Simulation summary

HISS run on O vacancy plus added H and F near the interface between amorphous Al₂O₃ and the amorphous In₃GaZn₂O₈ beneath it, 0.4 Å into the amorphous Al2O3 from interface 1 (remark: one site in one model; a lower structure may be missing; not checked against measurements) finished: passivation energy relative to H₂ and F₂ molecular reservoirs (negative = exothermic), E_F at midgap of amorphous In₃GaZn₂O₈ = -4.70 eV, passivation reaction energy (negative if exothermic) from HF (Fermi level at mid-gap of amorphous In3GaZn2O8) = -1.66 eV
transition-state theory on r2SCAN on r2SCAN+rVV10 geometries run on BPSG with an atomic ratio B:P:Si = 3:2:14 (modeled as Si₂₈B₆P₄O₇₅), one HCl molecule (remark: not checked against measurements; the glass is a bond-switching model; for the intact gas, which may also react with the glass; uncertain by an order of magnitude or more; a real film may be far more permeable; in some cells the gas reacts beyond the saddle, or the top is approximate, as no saddle converged) finished: 5-cell median of log₁₀ permeability at 200 °C in the dilute limit, with permeability in mol·m/(m²·s·Pa) = -29.2, 5-cell median of log₁₀ permeability at 400 °C in the dilute limit, with permeability in mol·m/(m²·s·Pa) = -25.1, 5-cell median of log₁₀ permeability at 900 °C in the dilute limit, with permeability in mol·m/(m²·s·Pa) = -20.9